Simulation summary

HSE06 hybrid DFT predicts that Cu$_2$Zr$_3$ in #139 has a wavenumber of the lowest-lying optical phonon at the Brillouin zone centre (negative if imaginary) of 105.4 cm⁻¹.
LAK gives Pd$_4$NiCoFe$_2$P$_4$ in #121 (+6.75% shear, axes [100] and [001]) a DOS within ~0.4 eV of E$_F$ of 0.351 states/eV per atom.
HSE06 hybrid DFT gives In$_2$CuAgS$_4$ in #121 a calculated lowest direct bandgap of 1.087 eV and a hole conductivity effective mass (directional harmonic mean) of 0.361 m_e.
DFT (PBEsol) predicts that Ag$_2$MgSiSe$_4$ in #121 ([001] axis strained by +3%, remaining dimensions unchanged) has a wavenumber of the lowest-lying optical phonon at the Brillouin zone centre (negative if imaginary) of 39.49 cm⁻¹.
PET-MAD-S 1.6 (machine-learned potential) predicts that chalcopyrite copper aluminum disulfide (uniaxial strain ε = +3% along [001]) has an energy relative to the unstrained structure of 2.920 meV atom⁻¹ and a stress along the uniaxial loading direction (positive for tension) of 1.746 GPa.
DFT (PBEsol) predicts that Ba$_4$As$_5$P$_7$ in #1 has an electron effective mass m* of 0.59 m_e.
r2SCAN meta-GGA gives CdCa$_4$ in #87 an atomic volume of 37.1 Å³/atom.
HSE06 hybrid DFT predicts that Li$_2$KAsS$_4$ in #121 has a highest Γ-point phonon frequency of the simulation cell of 425.5 cm⁻¹.